When Al4SnSb2Se (I-42m) is calculated with strained cells' levels (r2SCAN, without spin-orbit coupling), the valence-band deformation potential is 1.3 eV. We ran strained cells' levels (r2SCAN, without spin-orbit coupling) on CuMg2InSe4 (I-42m, tetragonal) (temperature: 600, bands: hse06, carriers: holes, doping: 19) and found that its valence-band deformation potential is 0.9 eV. We ran strained cells' levels (r2SCAN, without spin-orbit coupling) on Ge8Se7S (P-1, triclinic) and found that its valence-band deformation potential is 1.8 eV. When Zn4SeS3 (Pmm2, orthorhombic) (temperature: 600, bands: hse06, carriers: holes, doping: 19) is calculated with strained cells' levels (r2SCAN, without spin-orbit coupling), the valence-band deformation potential is 2.3 eV. When CaBeSi2As4 (I-4, tetragonal) is calculated with strained cells' levels (r2SCAN, without spin-orbit coupling), the valence-band deformation potential is 0.9 eV. When NaP (P212121) is calculated with strained cells' levels (r2SCAN, without spin-orbit coupling), the valence-band deformation potential is 0.9 eV. When Mg3Te2Se (Cmc21, orthorhombic) (temperature: 600, bands: hse06, carriers: holes, doping: 19) is calculated with strained cells' levels (r2SCAN, without spin-orbit coupling), the valence-band deformation potential is 2.2 eV. We ran strained cells' levels (r2SCAN, without spin-orbit coupling) on K2TiO3 (Cmcm, orthorhombic) and found that its valence-band deformation potential is 2.7 eV. When Sr4SnN4 (P-1, triclinic) is calculated with strained cells' levels (r2SCAN, without spin-orbit coupling), the valence-band deformation potential is 1.8 eV. We ran strained cells' levels (r2SCAN, without spin-orbit coupling) on Cu2GaAlS4 (I-4, tetragonal) and found that its valence-band deformation potential is 0.9 eV. We ran strained cells' levels (r2SCAN, without spin-orbit coupling) on chalcopyrite MgSiP2 and found that its valence-band deformation potential is 2.4 eV. We ran strained cells' levels (r2SCAN, without spin-orbit coupling) on MgZnTe2 (P-4m2, tetragonal) and found that its valence-band deformation potential is 2.3 eV. We ran strained cells' levels (r2SCAN, without spin-orbit coupling) on BiBO3 (P21/c, monoclinic) and found that its valence-band deformation potential is 1.5 eV. When CdBeS2 (I-42d, tetragonal) is calculated with strained cells' levels (r2SCAN, without spin-orbit coupling), the valence-band deformation potential is 1.0 eV. When Mg3ZnTe4 (P-43m, cubic) (temperature: 900, bands: hse06, carriers: holes, doping: 19) is calculated with strained cells' levels (r2SCAN, without spin-orbit coupling), the valence-band deformation potential is 1.2 eV. We ran strained cells' levels (r2SCAN, without spin-orbit coupling) on HgBeS2 (I-42d, tetragonal) and found that its valence-band deformation potential is 1.2 eV.